Simulation summary

At the r2SCAN+rVV10 level, Cu4SO4Se in P-1 shows a calculated density of 5.67 g/cm3, a decomposition energy (negative if stable) of 49 meV per atom, a cohesive energy of 4.13 eV atom⁻¹ and an electronic DOS g(E_F) of 0.12 per eV per atom.